Au$_2$InBi$_2$Sb in P$\bar{4}$m2 was studied in r²SCAN+SOC, where its cell volume per atom equals 27 Å³/atom.

HfGeN$_2$O in I4mm (in the unit cell of HfZrN$_2$O) was studied in LAK, where its N(E) within ~0.2 eV of E$_F$ equals 0.045 states/eV per atom.

Within MACE-MPA-0 (machine-learned potential), WMoRhAl9 in P312, No. 149 (remark: without LO-TO splitting) is found to have an ω$_{max}$(Γ) of 322 cm^-1.

Within r2SCAN meta-GGA, BaSrAuAs in F$\bar{4}$3m (remark: without LO-TO splitting) is found to have an ω$_{max}$(Γ) of 109 cm^-1.

Within r2SCAN meta-GGA, silver(II) sulphate in P$\bar{1}$ (+1.5% (010) biaxial strain) is found to have a cell length a of 4.784 Å, a b lattice parameter of 4.741 Å, a c lattice constant of 8.335 Å, a D$_{calc}$ of 4.055 g/cc, an average nearest-neighbour interatomic distance of 1.593 Å and a shortest center-to-vertex distance in the S coordination polyhedron of 1.471 Å.

Al$_2$PSb in R3m (under an applied pressure of 2 GPa) was studied in B1WC, where its theoretical minimum direct energy gap equals 1.419 eV.

Hf$_3$Se$_2$ in I4/mmm was studied in DFT-LDA, where its cell volume per atom equals 20 Å³/atom.

PtAu$_2$Zn in I$\bar{4}$m2 was studied in DFT-LDA, where its N(E) within ~0.2 eV of E$_F$ equals 0.251 states/eV per atom and its average v$_F$ equals 10.30 10⁵ m/s.